Task: estimate the PET-OMat-S (machine-learned potential) result for Cu₂HPS₄ (space group P1, #1).
Answer: average volume per atom 17.1 A^3/atom

Task: estimate the r2SCAN-L result for Au substituting for Rh in IrRh2Pt (space group P4/mmm) (1 in 16).
Answer: near-Fermi-level density of states (DOS, window half-width ≈ 0.4 eV) 1.269 states/eV per atom

Q: What does r2SCAN meta-GGA give for the (010) surface of Fr2N2Br (space group C2/m) (7.4 Å film)?
A: The E_vac − EF is 1.55 eV.

Q: What does mBEEF give for the neutral Va_Zn defect (site 2 of 7) in ordered Hg₀.₁₂₅Zn₀.₈₇₅S (space group P3m1, #156) (vs. pure elements, 48 atoms/cell) (remark: doubtful: it includes the strain energy of another functional's geometry)?
A: The defect formation enthalpy ΔHf is 4.15 eV.

Task: estimate the r2SCAN+SOC result for the Sb_Al defect in B2 ruthenium aluminide (space group Pm3̄m, #221) (doped with 25% antimony).
Answer: near-Fermi-level density of states (DOS, window half-width ≈ 0.4 eV) 0.442 states/eV per atom

Task: estimate the r2SCAN meta-GGA result for the Ta_Ge defect in chalcopyrite zinc germanium arsenide (1 out of 8).
Answer: substitution energy 1.06 eV

Q: What does DFT-LDA give for a (001) slab of HfCoAl₂ (~13 Å thick, indexed on the ordered crystal's axes)?
A: The near-Fermi-level density of states (DOS, window half-width ≈ 0.2 eV) is 0.479 states/eV per atom.

Q: What does r2SCAN meta-GGA give for Hf6ReW2Pt3 (space group Cmmm)?
A: The K0 is 196 GPa.

Q: What does EAM (force field) give for Ti₇FeCo₅ (space group Cm, #8) (remark: doubtful: it relaxed to a cell whose proportions differ from the given one's by over 8%)?
A: The K0 is 141 GPa.

Task: estimate the r2SCAN meta-GGA result for the Co_Rh defect in IrRh₃ (space group Pm3̄m, #221) (1 out of 24).
Answer: substitution energy 0.13 eV

Task: estimate the DFT (PBEsol) result for a monoclinic zirconium dioxide(1 1 0) slab (space group P2₁/c, #14) (3.6 Å thick film).
Answer: ionisation energy 6.49 eV

Q: What does r2SCAN meta-GGA give for MgPd₃Au₃ (space group P6₃/m, #176)?
A: The cell parameter a is 7.469 Å and the unit cell dimension c is 4.716 Å.

Q: What does DFT (PBEsol) give for the (001) surface of RbAgS3 (space group C2/c) (10.5 Å film)?
A: The surface formation energy is 0.14 J/m2.

Q: What does vdW-DF3-opt2 give for SrRhCoSi₂ (space group I4̄m2, #119)?
A: The near-Fermi-level density of states (DOS, window half-width ≈ 0.4 eV) is 0.453 states/eV per atom.

Task: estimate the HSE06 hybrid DFT result for FrK2As (space group Fm-3m).
Answer: computed max. energy gap near EF 1.063 eV and computed highest occupied to lowest unoccupied eigenvalue gap 1.063 eV

Task: estimate the GAM result for a sheet of Ta2MoS5Se (remark: doubtful).
Answer: E_vac − EF 5.72 eV

Q: What does DFT (PBEsol) give for a KCdAs(1 0 0) slab (space group P4/nmm, #129) (11.3 Å thick film)?
A: The ionisation energy is 3.37 eV.

Q: What does DFT (PBEsol) give for Y₂BiO₂ (space group I4/mmm, #139)?
A: The cell parameter a is 3.835 Å and the unit cell dimension c is 13.34 Å.
Experiment gives it a = 3.872, c = 13.261 Å (ThCr2Si2 type, polycrystal, nominal O content x = 1.5, excess interstitial O, powder XRD Rietveld).

Task: estimate the PET-OMat-S (machine-learned potential) result for ordered Ta₀.₇₅Nb₀.₂₅Ir₂ (space group P1, #1).
Answer: K0 280 GPa

Task: estimate the DFT-LDA result for ordered RhIn₀.₂Al₀.₈ (space group P4/mmm, #123).
Answer: near-Fermi-level density of states (DOS, window half-width ≈ 0.2 eV) 0.282 states/eV per atom

Task: estimate the r2SCAN meta-GGA result for a TiNbGe(101̄0) slab (space group P6̄2m, #189) (11.9 Å thick film).
Answer: E_vac − EF 4.13 eV

Q: What does AM05 give for Sc6As2SeS (space group Pm) (remark: doubtful: it includes the strain energy of another functional's geometry)?
A: The enthalpy of mixing ΔH_mix from the P21/m end members Sc₃AsSe and Sc₃AsS is 4.797 meV atom⁻¹.

Q: What does DFT (PBEsol) give for Ti5In2Bi (space group I4/mmm)?
A: The K0 is 114 GPa.

Q: What does BEEF-vdW give for Sc6InS4 (space group P21/m)?
A: The near-Fermi-level density of states (DOS, window half-width ≈ 0.4 eV) is 0.613 states/eV per atom.

Task: estimate the HSE06 hybrid DFT result for AlGaTe5 (space group Cmc21).
Answer: computed bandgap energy 1.31 eV

Task: estimate the rVV10 result for a nanosheet of ZrTi₂Sn₂Se₁₀ (space group C2/m, #12) (1-layer-thick film).
Answer: cleaving energy 0.39 J/m2

Q: What does v2-sregTM give for the neutral Va_Ba defect (site 2 of 2) in Ba₃CaSn₂O₉ (space group P3̄m1, #164) (30-atom host supercell)?
A: The near-Fermi-level density of states (DOS, window half-width ≈ 0.4 eV) is 0.973 states/eV per atom.

Task: estimate the BEEF-vdW result for a ScNiGa₂(0 0 1) slab (space group Cmcm, #63) (12.8 Å thick film).
Answer: E_vac − EF 4.41 eV

Task: estimate the r2SCAN+SOC result for Ni substituting for Co (6-fold site) in Hf4Co7Ge6 (space group Im-3m) (7.14% Ni).
Answer: near-Fermi-level density of states (DOS, window half-width ≈ 0.4 eV) 0.511 states/eV per atom

Task: estimate the r2SCAN meta-GGA result for a CaAl₂Te₄(1 0 0) slab (space group I422, #97) (16.0 Å thick film).
Answer: computed bandgap energy 2.04 eV

Task: estimate the DFT (PBEsol) result for Sn substituting for Al (3-fold site) in Ba2Al (space group P-62m) (16.7% Sn).
Answer: near-Fermi-level density of states (DOS, window half-width ≈ 0.4 eV) 1.110 states/eV per atom

Q: What does DFT (PBEsol) give for FePd₄Co₄ (space group C2/m, #12)?
A: The net magnetic moment μ is 1.30 μB per atom.